beta-lead(II) oxide (Pbcm) / r2SCAN+rVV10 / first-shell Pb bond distance (max.) 2.470 angstrom